With r2SCAN+rVV10 on r2SCAN geometries, we obtain for (100) cleavage through a layer of substitutional Zr on Cu sites in Cu (copper) (Fm-3m) (1 Zr per 4 primitive in-plane unit cells (planar density 3.92 × 10¹⁴ cm⁻²), electrically neutral cell, fracture plane between layers initially 1.79 Å apart) (remark: not checked against measurements) a change in the rigid work of separation per Zr atom (from the pure crystal's) of -0.04 eV, a peak traction (in rigid separation, estimated at r2SCAN's peak opening) of 24.3 GPa and a relative change in the peak traction (from the pure crystal's, estimated at r2SCAN's peak opening) of -3.8 %.